| Compound | Symmetry | System | Method | Result |
|---|---|---|---|---|
| orthorhombic Ti5NbCo6(001) surface | Immm | 11.7 Å thick film | r2SCAN+rVV10 | work function 4.3 eV |
| tetragonal Mn4Co3Ni | I4/mmm | - | hybrid DFT (HSE06) | calculated band gap 0.0 eV |
| Ga3Al5Sb8 | R3m | Si substituting for Ga (site 2 of 3), 11.1% Si | DFT (r2SCAN) | lattice constant a 4.368 Å; lattice constant c 85.15 Å; mean distance from the doped site to its 4 nearest neighbours 2.645 Å; change in volume per atom 0.270 % |
| monoclinic Zr4ZnO2 | P2_1/m | neutral Zn interstitial, 28-atom simulation cell | DFT (LDA) | density of states within about 0.4 eV of the Fermi level 0.534 states/eV per atom |